Computed values

Calculations on PtRhSr$_{2}$H$_{6}$ (space group Fm$\bar{3}$m) with linear response in PBEsol yield an EPC constant λ of 0.34.
Calculations on PdRhTiSc (space group F$\bar{4}$3m) with linear response in PBEsol yield an EPC constant λ of 0.98.